Calculated properties

the gas-phase ligand exchange MoCp2Cl2 + AlH3 → MoHCp2Cl + AlH2Cl / ωB97M-V//ωB97X-D3(BJ) (remark: not checked against measurements) / singlet TS enthalpy relative to isolated reactants (T = 298 K) 2.7 kJ mol⁻¹
diamond cubic silicon in No. 227, gold–aluminum defect pair (AuSi–AlSi), charge -1, spin 1/2, about Cs symmetry, nucleus: Si with 4 Si at 2.35 to 2.37 Å, 2.36 Å from the atom with the most spin, mean of 2 alike / HSE06 / atomic spin population (Voronoi partitioning) 0.038 electrons / s-orbital spin population in the atom's PAW sphere 0.002 electrons / net p-electron spin within the atom's projector augmented-wave sphere 0.009 electrons / integrated d spin density inside the atomic PAW sphere 0.003 electrons
amorphous In-Zn oxide (In:Zn = 1:3), Zn atom (neighbours O at 1.83, 1.84 and 2.00 Å; nearest metal Zn at 2.94 Å; 2.37 Å from the defect) at an O vacancy (charge +2; the missing O was bonded to 4 Zn; nearest metals Zn at 2.4 Å, Zn at 2.5 Å, Zn at 2.6 Å, Zn at 2.6 Å and Zn at 3.3 Å) / r²SCAN (remark: such values missed their lab check; a learned potential made the glass; includes a lasting rearrangement of the glass) / QCC C_Q for Zn-67 52.8 MHz / asymmetry η<sub>Q</sub> of the quadrupole coupling tensor 0.67
In-Ga-O in the amorphous phase (In:Ga at. ratio 2:1), In atom (bonded to 5 O and 1 H; to 5 O without the defect; 2.43 Å from the defect) at interstitial H (charge -1; as H on metal; nearest metals In at 1.9 Å, In at 2.0 Å, In at 2.4 Å, Ga at 2.7 Å and Ga at 3.2 Å) / LAK on r2SCAN geometries (remark: such values missed their lab check, which had only other elements; a learned potential made the glass; usually not the lowest form at this charge) / quadrupole coupling constant C_Q of ¹¹⁵In 261 MHz
nickel disilicide in No. 225, atomic site-swapping disorder, long-range order parameter S = 0.50, with 1 fully ordered and 0 fully disordered / PBEsol (remark: a cell changed shape, which a film might not allow; not fully relaxed) / closest Ni···Ni contact 2.34 Å / closest Ni···Si contact 2.17 Å / closest Si···Si contact 2.29 Å
clean (110) surface of molybdenum, MoCl5 adsorbed on a full inhibitor layer of butyl(dimethylamino)dimethylsilane (bound by SiMe2(nBu)(NMe2) → SiC8H20N* + ½ H2; 2.0 per nm²), at a gas pressure of 10 Pa, in a 1.54 nm² simulation cell / transition-state theory on rev-vdW-DF2//r2SCAN+rVV10 (remark: not checked against measurements; the adsorbed precursor is ionized, so this holds only at about one per cell; with estimated vibrations) / log10 of the equilibrium fractional coverage of the molecular (non-dissociated) precursor state at 400 °C, ignoring its reactions 0.0
single Sn atom on free-standing monolayer 1H-MoS<sub>2</sub> with one S of the top layer substituted by O, as adsorbed, bottom-side approach / r2SCAN+rVV10 / QTAIM charge of Sn 0.38 e / Hirshfeld spin population of Sn, N↑ − N↓ 1.28 μ_B / net magnetic moment (spin) 2 μ_B / minimum Sn–S separation 2.50 Å
gas-phase ion-pair formation e⁻ + ZnEt(OMe) → Zn(OMe)⁻ + C2H5⁺ + e⁻ / B2GP-PLYP-D3(BJ)//ωB97X-D3(BJ) (remark: not checked against measurements) / minimum energy thermochemically required for the reaction at 0 K 9.36 eV
α-alumina, nitrogen–carbon defect pair (NO–CAl), charge -1, spin 1/2, about C1 symmetry, nucleus: Al with 6 O at 1.75 to 2.13 Å, 3.12 Å from the atom with the most spin / PBEsol on HSE06 geometries (remark: this charge is never the stable one) / atomic spin population (Voronoi partitioning) 0.009 electrons
monoclinic ZrO2 in P21/c, interstitial N, charge +3, C1 symmetry, local vibrational mode: the highest of 3, mainly a stretch of O-N / HSE06 at r2SCAN's lattice (remark: its lab check passed, but had no case like this) / harmonic frequency 1412 cm^-1
solid Fe(C5Me5)2, molecular crystal, space group Cmce, 2 formula units per primitive cell / PBE0-D4//rev-vdW-DF2 (remark: the same calculation in rev-vdW-DF2 missed its lab check on differences between like compounds; melting and decomposition are ignored; this method overstates metal-organics' vapor pressures, on average over tenfold) / vapour pressure at 25 °C expressed as log₁₀(p/Pa) -0.8 / vapour pressure at 125 °C expressed as log₁₀(p/Pa) 3.2 / vapour pressure at 175 °C expressed as log₁₀(p/Pa) 4.5 / vapour pressure at 225 °C expressed as log₁₀(p/Pa) 5.6 / sublimation temperature at 1 Torr vapor pressure 365 K
the gas-phase dissociative ionization e⁻ + TiI2 → TiI + I⁺ + 2 e⁻ / r2SCAN-D4//ωB97X-D3(BJ) (remark: not checked against measurements; includes a large, rough spin-orbit shift) / minimum energy thermochemically required for the reaction at 0 K 13.95 eV
gas-phase reaction Ti(OiPr)4 → Ti(OH)(OiPr)3 + propene / ωB97M(2)//PBE0-D3(BJ) (remark: not checked against measurements) / enthalpy change of the reaction at 298 K 76.2 kJ mol⁻¹
monoclinic As2Se3 in P21/c, Cu on As's site, on the 4e site with 3 Se neighbours at a mean 2.43 Å / DD-RSH-CAM / Cu–Se nearest-neighbour bond length for charge +2 2.45 Å / displacement of Cu from the lattice site in charge state +2 1.92 Å / Cu–Se nearest-neighbour bond length for charge -1 2.36 Å / displacement of Cu from the lattice site in charge state -1 0.87 Å / Cu–Se nearest-neighbour bond length for charge -2 2.38 Å / displacement of Cu from the lattice site in charge state -2 0.88 Å
interstitially O-doped Σ17 (1 -5 5)/(-7 -1 1) asymmetric GB (61.9°) in CoSi<sub>2</sub> (C1, fluorite), rank 3 among 77 sites, lowest MLIP energy first, solute density 0.99 nm⁻² / LAK + Landauer transport (remark: the same calculation in r2SCAN missed its lab check on pure metals' clean boundaries; may depend on the cell's size; may not be converged) / solute-induced increase in specific grain boundary resistance -0.33 fΩ m² / resistance-area product 2.76 fΩ m² / average reflection probability R for electrons incident from the (1 -5 5) grain 68.8 % / average reflection probability R for electrons incident from the (-7 -1 1) grain 68.3 % / specific Landauer conductance (per unit area) 0.2486 ×10¹⁵ S/m²
gaseous Ta(O)Me, name: methyloxotantalum / ωB97M-V//ωB97X-D3(BJ) (remark: not checked against measurements; spin-contaminated) / first vertical ionization energy 7.47 eV / adiabatic ionisation energy 7.37 eV / EA_vert 1.14 eV / EA_ad 1.25 eV